Computed values

[r²SCAN] antipolar Pbca-Hf0.5Zr0.5O2 with 12.5% of the host cations replaced by aluminum and 3.12% of the oxygen sites left vacant to compensate, zero external stress, random alloy modelled by one Hf14Zr14Al4O62 SQS (remark: not checked against measurements): short lattice constant of the pseudocubic cell = 4.995 Å, intermediate edge length of the pseudocubic cell = 5.049 Å, largest of the three pseudocubic cell lengths = 5.188 Å
[LDA] tetragonal P42/nmc phase of ZrO2 with 4.69% of the O sublattice left vacant without charge compensation, no applied stress or strain, modeled with a Zr32O61 cell (remark: not checked against measurements): short lattice constant of the pseudocubic cell = 5.023 Å, intermediate edge length of the pseudocubic cell = 5.024 Å, largest of the three pseudocubic cell lengths = 5.096 Å
[PBEsol] antipolar Pbca phase of HfO2 with uncompensated oxygen vacancies at 1.56% of the oxygen sites, coherent with the polar phase's (001) plane at +2% biaxial strain, in its own energetically preferred orientation, Hf32O63 simulation cell (remark: not checked against measurements): short lattice constant of the pseudocubic cell = 4.910 Å, intermediate edge length of the pseudocubic cell = 5.117 Å, largest of the three pseudocubic cell lengths = 5.331 Å
[r²SCAN] barium-doped HfO2 in the polar Pca2_1 phase, Ba on 3.12% of cation sites with compensating V_O on 1.56% of O sites, +3% biaxial strain relative to the polar phase's (111) plane, lowest-energy orientation for this phase, one Hf31BaO63 SQS cell (remark: not checked against measurements): short lattice constant of the pseudocubic cell = 5.098 Å, intermediate edge length of the pseudocubic cell = 5.133 Å, largest of the three pseudocubic cell lengths = 5.358 Å
[LDA] antipolar Pbca ZrO2 co-doped with 6.25% La and 3.12% Ce on the cation sublattice and charge-compensated by 1.56% vacancies on the O sublattice, zero external stress, random alloy modelled by one Zr29La2CeO63 SQS (remark: not checked against measurements): short lattice constant of the pseudocubic cell = 5.031 Å, intermediate edge length of the pseudocubic cell = 5.098 Å, largest of the three pseudocubic cell lengths = 5.238 Å
[LDA] ZrO2:(Y,Ta) in the polar Pca2₁ phase, on 6.25% and 6.25% of cation sites respectively, +2% biaxial strain relative to the polar phase's (001) plane, lowest-energy orientation for this phase, one Zr28Y2Ta2O64 SQS cell (remark: not checked against measurements): short lattice constant of the pseudocubic cell = 4.953 Å, intermediate edge length of the pseudocubic cell = 5.124 Å, largest of the three pseudocubic cell lengths = 5.320 Å
[r²SCAN] tetragonal (P42/nmc) Hf0.5Zr0.5O2, clamped to the polar phase's (111) plane at +1% biaxial strain, in its own lowest orientation, one quasi-random Hf16Zr16O64 cell (remark: not checked against measurements): short lattice constant of the pseudocubic cell = 5.088 Å, intermediate edge length of the pseudocubic cell = 5.089 Å, largest of the three pseudocubic cell lengths = 5.233 Å
[r2SCAN+rVV10] antipolar orthorhombic (Pbca) Hf0.5Zr0.5O2 with Ga on 6.25% of the cation sites and compensating vacancies on 1.56% of the O sites, clamped to the polar phase's (001) plane at +3% biaxial strain, in its own lowest orientation, one quasi-random Hf15Zr15Ga2O63 cell (remark: not checked against measurements): short lattice constant of the pseudocubic cell = 4.883 Å, intermediate edge length of the pseudocubic cell = 5.178 Å, largest of the three pseudocubic cell lengths = 5.401 Å